- HfTiMoNi in P4mm, tetragonal, (110) face, 4.5 Å thick: HISS+SOC E_vac − EF 4.1 eV
- VOF₂ in Pnn2, orthorhombic: M08-HX (remark: doubtful) calculated largest gap near EF 8.299 eV
- PtPd₃Se₈ in C2/m, monoclinic: OFR2 DOS within ~0.4 eV of EF 0.364 states/eV per atom
- MgNi2Ga in P4/mmm, (110) surface, 6.2 Å film: r²SCAN mean nearest-neighbor separation 2.454 Å, separation of the film's two opposite outermost atomic planes 4.546 Å, minimum interatomic distance 2.319 Å
- Ga₃Al₂PAs₄ in Cm, monoclinic, (010) face, 8.0 Å thick: TM (remark: doubtful: it includes the strain energy of another functional's geometry) surface energy σ 0.8 J/m2
- Sr₂LaTe₃ in P-3m1, trigonal, (10-10) face, 11.9 Å thick: vdW-DF (remark: doubtful: it includes the strain energy of another functional's geometry) surface energy σ 0.8 J/m2
- MoNiCu in P-6m2, hexagonal, (11-20) face, 10.2 Å thick: HSE06 DOS within ~0.2 eV of EF 0.701 states/eV per atom
- SrVP2O8 in C2/m, Se substituting for O (site 2 of 3), 1 in 24: r²SCAN net μ_spin per cell 3 μ_B, maximum atom-resolved spin moment 0.874 μ_B
- Bi2SeO6 in Ccce, (110) surface, 8.0 Å film: r²SCAN+D3(BJ)-ATM electron affinity χ 3.7 eV
- CdSe in P4₂/mnm, tetragonal, (001) face, 6.5 Å thick: HSE06 surface energy σ 0.3 J/m2
- rutile RuO₂: SOGGA DOS within ~0.4 eV of EF 0.677 states/eV per atom
- vacancy-ordered double perovskite Rb₂HfCl₆, (111) face, 17.5 Å thick: r²SCAN electron affinity χ 2.6 eV
- W₂Ga₂Al₇, thin film exposing the (010) face, ≈12-Å-thick layer with the outermost Ga substituted by In, indices in the ordered crystal's lattice basis: BEEF-vdW E_vac − EF 4.5 eV
- Mg₃Y₃PtCuZn in P3, trigonal: OFR2 DOS within ~0.4 eV of EF 0.774 states/eV per atom
- In2CoNiSb2 in R3m, (11-20) surface, 6.5 Å film: HSE12 E_vac − EF 4.6 eV
- Y3Cu8Ga in Cm, Sc substituting for Y (next to 12 Cu, 1 Ga and 3 Y), 1 in 9: HSE06 (remark: doubtful: it includes the strain energy of another functional's geometry) energy of substitution 0.1 eV
- HfZrO in P2/m, monoclinic: LDA DOS within ~0.4 eV of EF 0.458 states/eV per atom
- Co₃Ni in Pmmn, orthorhombic, (100) face, 6.0 Å thick: r²SCAN E_vac − EF 4.9 eV
- Ruddlesden-Popper Ba₂ZrO₄ in I4/mmm, tetragonal, C_O defect (next to 2 Zr), 1/20 substitution: LDA (remark: doubtful: differences from other cells or methods may come from unequal k-meshes, smearings or other settings) maximum atom-resolved spin moment 0.970 μ_B
- Ti₂NbMo₃ in Amm2, orthorhombic, (010) face, 4.4 Å thick: HSE06 (remark: doubtful) E_vac − EF 4.4 eV
- Zn₅S₂SeTe₂ in R3m, rhombohedral: DD-r²SCANH calculated largest gap near EF 1.702 eV, calculated ε(lowest unoccupied) − ε(highest occupied) 1.702 eV
- NbPt₂ in Immm, orthorhombic, (100) face, 7.0 Å thick: PBEsol E_vac − EF 4.6 eV
- W2MoCrC3N in P1: HSE06 calculated bandgap 0.0 eV
- Al₂MnWO₈ in Cmmm, orthorhombic, Mg_Al defect, 1/4 substitution: HSE06 calculated largest gap near EF 0.991 eV, calculated ε(lowest unoccupied) − ε(highest occupied) 0.674 eV, net μ_spin per cell 5 μ_B, maximum atom-resolved spin moment 2.911 μ_B